Calculated properties

* GeSi2C2Sn [I-4m2], (100) surface, 7.0 Å film: PET-OMAD-S (machine-learned potential) surface energy 1.40 J/m²
* CSi3 [Fmm2], (100) surface, 5.1 Å film: Tersoff (force field) surface energy 1.64 J/m²
* LaCuOS [P4/nmm], (100) face, thickness t = 8.0 Å: RPBE (remark: doubtful: it includes the strain energy of another functional's geometry) surface energy 0.53 J/m²
* fcc Ni, (001) face, thickness t = 5.3 Å: WC (remark: doubtful: it includes the strain energy of another functional's geometry) surface energy 2.60 J/m² [experimental value: Ni (Fm-3m): mean surface energy 1.82 J/m²]
* NaNbO3 [R3c], (11-20) surface, 8.2 Å film: PBEsol surface energy 1.05 J/m²
* EuGe2-type BaSi2, (11-20) face, thickness t = 6.1 Å: PBE surface energy 0.53 J/m²
* θ-TaN [P-6m2], (11-20) face, thickness t = 7.3 Å: revPBE (remark: doubtful: it includes the strain energy of another functional's geometry) surface energy 2.93 J/m²
* CoNiGeSi [P2_1/m], (001) face, thickness t = 11.7 Å: PET-OMat-S (machine-learned potential) surface energy 1.51 J/m²
* HfZr5Au2Ag [Fmm2], (100) face, thickness t = 9.2 Å: SevenNet-0 (machine-learned potential) surface energy 1.34 J/m²
* CuPt-ordered InGaP2, (11-20) face, thickness t = 6.0 Å: LDA (remark: doubtful: it includes the strain energy of another functional's geometry) surface energy 0.92 J/m²
* delta-WN [P-6m2], (11-20) face, thickness t = 5.7 Å: PBE surface energy 1.65 J/m²
* FeB-type HfSi, (100) face, thickness t = 13.6 Å: LDA (remark: doubtful: it includes the strain energy of another functional's geometry) surface energy 2.87 J/m²
* WGe2 [I4/mmm], (001) surface, 12.3 Å film: r²SCAN (remark: doubtful: it includes the strain energy of another functional's geometry) surface energy 1.67 J/m²
* alpha-CuInSe2, (110) face, thickness t = 8.2 Å: PBE (remark: doubtful: it includes the strain energy of another functional's geometry) surface energy 0.31 J/m²
* α-quartz SiO2 [P3221], (0001) surface, 5.5 Å film: PBEsol surface energy 2.39 J/m² [experimental value: SiO2 (quartz, P3121): mean surface energy 0.78 J/m² (powder)]
* Pt3In2 [P63/mmc], (0001) surface, 6.9 Å film: PET-OMat-S (machine-learned potential) surface energy 0.68 J/m²
* Ni5Ag2 [C2/m], (100) face, thickness t = 5.1 Å: PET-OMat-S (machine-learned potential) surface energy 1.51 J/m²
* Mn3Sn [P63/mmc], (0001) surface, 4.2 Å film: PET-OMat-S (machine-learned potential) surface energy 1.20 J/m²
* SnSiO4 [Pmn2_1], (100) face, thickness t = 7.5 Å: PBE surface energy 1.34 J/m²
* NbPS [Immm], (001) face, thickness t = 6.0 Å: PBE surface energy 1.31 J/m²
* Ga3As2Sb [Imm2], (100) face, thickness t = 8.2 Å: optB88-vdW (remark: doubtful: it includes the strain energy of another functional's geometry) surface energy 0.63 J/m²
* BaSeO4 [Pnma], (100) surface, 4.6 Å film: PBE surface energy 0.31 J/m²
* SnHfS3 [Pnma], (010) face, thickness t = 3.7 Å: LDA surface energy 0.52 J/m²
* MgO [F-43m], (110) face, thickness t = 8.0 Å: PET-OMAD-S (machine-learned potential) surface energy 1.44 J/m² [experimental value: MgO (Fm-3m): surface energy 1.2 J/m² (experimental)]
* InAl5 [C2/m], (010) face, thickness t = 18.2 Å: PBE surface energy 0.88 J/m²
* Cd2ZnSeTe2 [Imm2], (010) face, thickness t = 6.6 Å: PET-OMat-S (machine-learned potential) surface energy 0.24 J/m²
* OsPt4 [R-3m], (10-11) face, thickness t = 7.1 Å: PBEsol surface energy 2.34 J/m²
* In [I4/mmm], (001) surface, 11.3 Å film: LDA (remark: doubtful: it includes the strain energy of another functional's geometry) surface energy 0.63 J/m² [experimental value: In (I4/mmm): mean surface energy 0.63 J/m² (generally measured just below melting point)]
* orthorhombic V2O5 [Pmmn], (010) face, thickness t = 5.8 Å: CHGNet 0.3.0 (machine-learned potential) surface energy 0.47 J/m²
* bcc Mo, (111) face, thickness t = 4.5 Å: PBEsol surface energy 3.33 J/m² [experimental value: Mo (bcc, Im-3m): mean surface energy 2.2 J/m²]
* alpha-LiGaO2 [R-3m], (11-20) surface, 5.8 Å film: PBE (remark: doubtful: it includes the strain energy of another functional's geometry) surface energy 1.42 J/m²
* TaNb3O8 [Cmmm], (010) face, thickness t = 7.0 Å: SevenNet-l3i5 (machine-learned potential) surface energy 0.85 J/m²